Computed values

According to r²SCAN+rVV10, monoclinic SrYAgSe3 [C2/m] has a me* along b of 0.32 m_0, a c-axis electron effective mass of 0.33 m_0 and an effective electron mass along a* of 1.0 m_0. According to r²SCAN+rVV10, monoclinic Ba3Ge2As4 [C2/c] has an EFG Vzz (Ge) of -4.64 ×10²¹ V/m², an EFG asymmetry parameter η at the Ge site of 0.82, an unsigned quadrupole coupling constant (QCC) of Ge of 22.0 MHz and a maximum germanium nuclear quadrupole resonance (NQR) frequency of 3.46 MHz. At the r2SCAN level, cubic Cd6RhO8 [Fm-3m] shows a formation energy per atom of -1.17 eV atom⁻¹. At the r2SCAN level, monoclinic LiPb2CeS4 [P2/m] shows an electron effective mass of 4.10 m_0. At the r²SCAN+rVV10 level, Rb2Cu2USe4 [C2/m] shows a formation energy per atom of -1.17 eV atom⁻¹. At the r2SCAN level, orthorhombic Cs3AuGe4 [Pmmn] shows a cesium 5p occupation number per atom of 6.0, a centre of gravity of the occupied Cs 5p states with respect to the top of the valence band of -9.60 eV, a gold 5d occupation number per atom of 9.7, a centre of gravity of the occupied Au 5d states with respect to the top of the valence band of -3.95 eV, a germanium 4s occupation number per atom of 1.6 and a centre of gravity of the occupied Ge 4s states with respect to the top of the valence band of -7.08 eV. At the r²SCAN+rVV10 shifted to the HSE06 gap level, monoclinic CsK2BP2 [C2/c] shows a n∞ of 2.17, an ε_inf of 4.70, a real part of the complex refractive index at 589 nm of 2.41, an optical birefringence (λ → ∞) of 0.603, a refractive-index anisotropy at 589 nm of 0.942 and a photon energy hν at the 1 per micron onset of direct absorption of 2.83 eV. According to r2SCAN, tetragonal LaIrAl3 [I4mm] has an intraband plasma frequency of 4.63 eV, an rms electron group velocity at EF of 5.49 ×10⁵ m/s, a ρ·λ of 13.1 ×10⁻¹⁶ Ω m², a minimum plasma frequency of 3.55 eV, a maximum plasma energy ħω_p of 5.08 eV and a ρ0λ along the best axis of 10.7 ×10⁻¹⁶ Ω m². According to r2SCAN, orthorhombic PuZr2N4 [Cmcm] has an electronic density of states N(EF) with SO coupling of 0.12 per eV per atom. According to r2SCAN, hcp lead has a (ρλ)_max (worst transport axis) of 9.14 ×10⁻¹⁶ Ω m². At the r²SCAN with spin–orbit coupling level, GaTeSe2 [Pm] shows a SOC-induced valence-band spin splitting of 2 meV, a valence-band spin-splitting strength αv of 0.16 eV Å, a conduction-electron spin splitting of 29 meV and a CB spin-splitting coefficient α of 0.45 eV Å. According to r²SCAN+rVV10, orthorhombic BaYPdTe3 [Cmcm] has an imaginary part of the interband dielectric function at 3 eV of 8.6 and an imaginary part of the interband dielectric function at 5 eV of 7.3. According to r²SCAN+rVV10, cubic In7Br9 [Pa-3] has an n-type DOS effective mass of 0.83 m_0, an electron effective density of states (Nc) at 300 K of 1.9e+19 cm⁻³, a spacing of the two lowest CBs of 0.24 eV, a hole effective mass mp* of 1.4 m_0, a mh* (DOS) of 2.0 m_0 and an effective density of states for holes at T = 300 K of 7.1e+19 cm⁻³. According to r2SCAN, cubic Ra2CaRuO6 [Fm-3m] has a density of electronic states at εF of 0.54 per eV per atom. According to r2SCAN, rhombohedral Sc4Hf3NbN8 [R-3m] has an imaginary part of the interband dielectric function at 0.5 eV of 26, an imaginary part of the interband dielectric function at 0.75 eV of 41, an imaginary part of the interband dielectric function at 1 eV of 31, an imaginary part of the interband dielectric function at 1.25 eV of 13, an imaginary part of the interband dielectric function at 1.5 eV of 6.4 and an imaginary part of the interband dielectric function at 2 eV of 2.0. According to r2SCAN, cubic silver hexafluoroantimonate [Fm-3m] has a band gap pressure coefficient of -166 meV/GPa, a theoretical band gap volume deformation potential of 5.16 eV, a theoretical logarithmic volume derivative of the minimum direct bandgap of 5.15 eV and a K of 31.1 GPa.